First-principles data

compound  symmetry  case  theory  remark  result
alpha-Al2O3  R-3c  platinum interstitial, charge +1, spin 1/2, about C1 symmetry, nucleus: Al with 6 O at 1.84 to 2.01 Å, 4.0 Å from the atom with the most spin  DD-PBE0 on HSE06 geometries  -  quadrupole coupling eQVzz/h of ²⁷Al 2.42 MHz; net spin on the atom (in its Voronoi cell) 0.005 electrons
BAs (F-43m) with Si on 6.25% of the B sites (2.3×10²¹ cm⁻³)  -  periodic array of neutral dopants, at the undoped r2SCAN lattice, no spin-orbit coupling  LAK on r2SCAN geometries  the same calculation in HSE06 missed its lab check  theoretical change in the band gap (undoped host with as many electrons in jellium) -0.019 eV; optical effective mass (undoped host with as many electrons in jellium) 0.419 m_e; unscreened plasma energy (undoped host with as many electrons in jellium) 2.74 eV
borosilicate glass with four B for every 15 Si, containing one interstitial Ag atom  -  averaged over the lowest-energy site in each cell  r2SCAN meta-GGA  not checked against measurements; the glass is a bond-switching model  transition level above valence band (+1/0) 3.94 eV; transition level above valence band (0/-1) 4.97 eV
rutile TiO2 with 1 In for Ti and 1 V for Ti in 16 formula units  -  lowest arrangement found, stress-free, space group Cm  r2SCAN+rVV10  not checked against measurements  largest displacement of O from its ideal site 0.20 Å
4H-SiC  -  tantalum atom occupying a carbon lattice site, 4H polytype, C k site, charge state +2, 1 unpaired electron, Ta relaxed off-site, free-carrier scattering neglected, defect concentration 1×10²⁰ cm⁻³  r2SCAN + T-matrix and Boltzmann transport  this method missed its lab check on dopants that give free carriers; leaves out scattering by the defect's spin or reorientation  mean phonon-defect scattering rate from the mass change alone (2 THz) 4.1 ns⁻¹; mean phonon-defect scattering rate from the mass change alone (3 THz) 49 ns⁻¹; mean phonon-defect scattering rate from the mass change alone (4 THz) 670 ns⁻¹; mean phonon-defect scattering rate from the mass change alone (6 THz) 150 ns⁻¹; mean phonon-defect scattering rate from the mass change alone (8 THz) 64 ns⁻¹; mean phonon-defect scattering rate from the mass change alone (12 THz) 80 ns⁻¹
free-standing 1H-MoS2 monolayer with one top-face S monovacancy and a single Br atom on the sheet  -  where it lands from below  r2SCAN+rVV10  -  theoretical gap between the filled and empty levels at Γ (in a periodic sheet of 80 atoms) 0.76 eV
SiH2Cl2 on GaN(10-10) with each top-layer Ga capped by one F and each top-layer N by one H  -  adsorbed as the whole molecule, 1.01 per square nanometre  r2SCAN+rVV10  at best metastable, as a reacted form is lower in r2SCAN+rVV10  net Bader charge on the adsorbate 0.04 e; vacuum level shift on adsorption -0.64 eV
gas-phase reaction RhCl(CO)2 + HBr → RhBr(CO)2 + HCl  -  -  collision-limit rate theory on ωB97M-V//ωB97X-D3(BJ)  this method missed its lab check on rates; no saddle was found, and the real rate may be far lower  log10 of an upper bound on the rate constant in cm³ molecule⁻¹ s⁻¹ (100 °C, high-pressure limit) -9.5; log10 of an upper bound on the rate constant in cm³ molecule⁻¹ s⁻¹ (200 °C, high-pressure limit) -9.5; log10 of an upper bound on the rate constant in cm³ molecule⁻¹ s⁻¹ (300 °C, high-pressure limit) -9.5; log10 of an upper bound on the rate constant in cm³ molecule⁻¹ s⁻¹ (400 °C, high-pressure limit) -9.4
amorphous multicomponent oxide with In, Ga and Zn cations in a mole ratio of 1:1:4  -  O atom (bonded to 1 In and 3 Zn at 1.87 to 2.24 Å), quenched sample no. 5, free of defects  r2SCAN meta-GGA  such values missed their lab check; a learned potential made the glass; the sign means little, as η is near 1  quadrupole coupling C_Q of ¹⁷O 1.97 MHz; field-gradient asymmetry η 0.96
CO adsorbed on Br-precovered Mo(110) with 6.2 Br atoms per nm²  -  A = 1.12 nm²  optB88-vdW//rev-vdW-DF2  the same calculation in rev-vdW-DF2 missed its lab check on clean surfaces  adsorption energy (negative if bound) -1.86 eV; change in adsorption energy from the clean surface (positive if weaker) 0.05 eV
ordered Sc0.125Al0.875N  Cm  lithium atom occupying a scandium lattice site, alloy with an ordered atomic arrangement  DD-RSH-CAM  -  zero phonon line (electron capture at charge -1) 3.37 eV; relaxation energy (electron capture at charge -1) 0.92 eV; mean phonon energy (electron capture at charge -1) 75 meV; lower bound on the Huang Rhys factor (electron capture at charge -1) 12.3; classical barrier to nonradiative capture (electron capture at charge -1) 1.64 eV; emission peak if radiative (electron capture at charge -1) 2.45 eV
(101)-oriented alpha-cristobalite SiO2 with 4.9 Q3 Si-OH surface sites per nm²  -  band of the symmetric N-C stretch of CH3 bonded to N (2 modes per cell) at the reacting site after the step O-Mo(NMe2)3* → O-MoH(NMe2)2* + MeN=CH2 (earlier: Mo(NMe2)4 binds at O-H and loses NMe2 as HNMe2), simulation cell of 1.6 nm²  rev-vdW-DF2  such values missed their lab check in r2SCAN+rVV10; the product may have lower forms  harmonic wavenumber (intensity-weighted mean) 928 cm-1